Computed values

1. Si(100)-(2×1), with one Cl on each dimer atom, S atom (in Cl2S, which has no bond to the surface; bonded to 2 Cl) of reacted SOCl2 (split into Cl2S (with no bond to the surface) and O (on Si)), coverage 0.85 per nm²: HSE06 ΔSCF on r2SCAN+rVV10 geometries (remark: its lab check passed, but had no case like this; other products may be lower; less sure, as electrons probably drifted into a level that the hole pulls down) core-level S 2p3/2 binding energy (from the vacuum level of the adsorbate-free surface, calibrated to one measured line) 170.32 eV
2. adsorbate-free Ge(100) with buckled Ge-Ge dimers in a p(2×2) arrangement, S atom (bonded to H and C, and to Ge of the surface) of intact adsorbed MeSH, surface concentration Γ = 0.78 nm⁻²: PBEsol ΔSCF on r2SCAN+rVV10 geometries (remark: its lab check passed, but had no case like this; less sure, as electrons probably drifted into a level that the hole pulls down) core-level S 2p3/2 binding energy (from the vacuum level of the adsorbate-free surface, calibrated to one measured line) 168.92 eV
3. zinc-blende ZnS(110) with one H2S per outermost Zn, two thirds intact and one third as SH + H, surface S atom (bonded to Zn, and to Si of the adsorbate; accepting 2 H bonds from S; 0.1 Å below the adsorbate-free surface's top heavy atom) beside the adsorbed product of the step S-H* + SiH3(NiPr2) → S-SiH3* + HNiPr2, surface concentration Γ = 0.82 nm⁻²: r2SCAN ΔSCF on r2SCAN+rVV10 geometries (remark: its lab check passed, but had no case like this; the surface is metastable, as it has a lower form; the product may have lower forms) core-level S 2p3/2 binding energy (from the vacuum level of the adsorbate-free surface, calibrated to one measured line) 166.28 eV, core-level S 2p3/2 binding-energy shift (relative to the substrate's own line) -0.08 eV, initial-state part of the S 2p3/2 shift (relative to the substrate's own line) -0.59 eV, final-state (screening) part of the S 2p3/2 shift (relative to the substrate's own line) 0.51 eV
4. bare cubic TaN(100), distorted, S atom (in OS; bonded to O, and to Ta of the surface) of reacted SOCl2 (split into OS (on Ta) and 2 × Cl (on Ta)), coverage 0.65 per nm²: RPBE ΔSCF on r2SCAN+rVV10 geometries (remark: its lab check passed, but had no case like this; the thin slab distorts; the surface is metastable, as it has a lower form; the slab is probably too thin, so it may be 0.4 eV off; other products may be lower) core-level S 2p3/2 binding energy (from the Fermi level, calibrated to one measured line) 162.15 eV
5. a-HfO2-coated a-In2O3, added S atom (bonded to 3 O at 1.50 to 1.51 Å and 1 In at 2.68 Å; 2.2 Å into the amorphous HfO2 from the interface) at an O vacancy with added S (charge +6; 2.2 Å into the amorphous HfO2 from the interface) in a stack: PBEsol ΔSCF on HSE06 geometries (remark: atoms' shifts narrowly missed their lab check; one small model of the interface; includes a wider rearrangement of the stack) core-level S 2p3/2 binding energy (from the valence band maximum of amorphous In2O3, calibrated to one measured line) 166.65 eV
6. pristine hexagonal La2O3(0001), S atom (in SH; bonded to H, and to 3 La of the surface) of reacted H2S (split into SH (on La) and H (on O)), surface concentration Γ = 0.83 nm⁻²: r2SCAN ΔSCF on r2SCAN+rVV10 geometries (remark: its lab check passed, but had no case like this; other products may be lower; a little less sure, as it converged slowly) core-level S 2p3/2 binding energy (from the vacuum level of the adsorbate-free surface, calibrated to one measured line) 166.07 eV
7. bare monoclinic-phase ZrO2 (-111) substrate, S atom (in CH3S; bonded to C, and to 2 Zr of the surface; accepting an H bond from O) of reacted MeSH (split into CH3S (on Zr) and H (on O)), surface concentration Γ = 0.75 nm⁻²: r2SCAN ΔSCF on r2SCAN+rVV10 geometries (remark: its lab check passed, but had no case like this; other products may be lower) core-level S 2p3/2 binding energy (from the vacuum level of the adsorbate-free surface, calibrated to one measured line) 166.65 eV
8. (-111) face of monoclinic-phase HfO2 hydroxylated to 2.3 terminal and 2.3 bridging OH nm⁻² with 2.3 coadsorbed H2O nm⁻², S atom (bonded to H and C, and to Hf of the surface) of intact adsorbed EtSH, surface concentration Γ = 0.76 nm⁻²: PBEsol ΔSCF on r2SCAN+rVV10 geometries (remark: its lab check passed, but had no case like this) core-level S 2p3/2 binding energy (from the vacuum level of the adsorbate-free surface, calibrated to one measured line) 168.67 eV